DFT results

DFT-PBEsol gives the band of the O-H stretch of OH bonded to two Hf (3 modes per cell) at the reacting site before the step O-H* + MoO2Cl2 → O-MoO2Cl* + HCl on hydroxylated (001) face of monoclinic-phase HfO$_2$ with bridge-bonded OH at an areal density of 7.6 nm⁻² (1.1 nm² cell) (remark: such values missed their lab check in r2SCAN+rVV10) an intensity-weighted centroid of the harmonic frequencies of 3712 cm⁻¹.

DFT (r2SCAN) gives a single F atom inserted into amorphous TaC (in one cell, at the most stable site, with nearby atoms Ta 2.12, Ta 2.15, Ta 2.63 Å away) (remark: a most stable site has a host atom moved to another place, and a lower one may have been missed; a learned potential made the glass) a vibration frequency of the softest of the three fluorine modes in a static host of 156 cm⁻¹, a middle of the three F normal-mode frequencies in a rigid host of 221 cm⁻¹ and a highest of the three F vibrational frequencies with host atoms fixed of 465 cm⁻¹.

RPBE on r2SCAN geometries gives $\mathrm{Rh_{i}}$ diffusion in niobium diboride (NbB$_2$) (P6/mmm) (remark: not checked against measurements) an in-plane migration barrier, (001) plane of 3.42 eV, an upper bound on the barrier to 3D long-range migration, E$_m$ of 3.60 eV, a solution energy at the highest saddle point, relative to bulk Rh of 9.21 eV, a true interstitial energy above the ground-state configuration on a host lattice site of 3.32 eV and an activation energy for migration as a true interstitial, with no stop on a host atom's site of 0.16 eV.

spin-polarized r2SCAN+rVV10 on geometries relaxed without spin predicts that a shorted capacitor of polar (Pca21) HfO2 (001) between Ti-ended TiN(111) electrodes (8 cation planes thick, rock-salt TiN strained to fit the film, abrupt single-domain model, polarization counted from cubic fluorite, with 1/2 O added for each outermost cation at its top interface, polarized away from the top interface) (remark: not checked against measurements; includes any change in the interface's reconstruction) has an excess-oxygen formation energy at the initially stoichiometric interface (uncorrected, chemical potential set by O$_2$ at 0 K) of -5.80 eV per O added.

DFT (r2SCAN) predicts that an O atom (neighbours Ga at 1.84 Å (which has 4 O), Ga at 1.88 Å (4 O), Ga at 1.97 Å (3 O); 3.52 Å from the defect) at an O vacancy (charge 0; the missing O was bonded to 1 Ga and 3 Zn; nearest metals Ga at 1.6 Å, Zn at 1.7 Å, Zn at 2.6 Å, Zn at 2.8 Å and Ga at 3.2 Å) in amorphous gallium zinc oxide with an atomic Ga:Zn ratio of 1:5 (remark: not checked against measurements; a learned potential made the glass; with the core hole its sign may differ) has an O 1s binding energy shift in the initial-state approximation, relative to the O mean in the pristine film of -0.05 eV and an O 1s BE shift (initial state only, same atom, defective minus pristine) of -0.34 eV.

hybrid DFT (HSE06) gives Ir substituting for Ga (IrGa) in ZB gallium arsenide (in its lowest form at each charge) a minimum principal component of the elastic dipole tensor, charge state +1, Fermi level at the valence band maximum (positive for expansion) of -3.2 eV, an elastic dipole tensor, middle principal component, q = +1, E$_F$ at VBM, positive if the defect expands the lattice of -2.8 eV and a maximum principal elastic dipole, charge +1, E$_F$ − E$_{VBM}$ = 0 (positive for expansion) of 3.2 eV.

RPBE//rev-vdW-DF2 gives the reaction Al(CH3CH(CH2)CH3)2(hfac)* → Al(CH3CH(CH2)CH3)2* + hfac* on Al/Cu-terminated η2-CuAl(001) (axes b < c < a) (hfac: hexafluoroacetylacetonate) (remark: this method puts whole depositions too far uphill) a reaction energy for separately adsorbed reactants and products of 0.48 eV.

DFT (r2SCAN) gives Co at an interstitial site ($\mathrm{Co_{i}}$) in trimolybdenum silicide (Mo$_3$Si) (Pm$\bar{3}$n) a partial charge on cobalt from Bader analysis of -0.84 e, a Co magnetic moment of 0 μB, a relaxation volume ΔV$_{rel}$ of 16.2 Å^3, a minimum Co-Mo distance of 2.17 Å and a minimum Co-Si distance of 2.24 Å.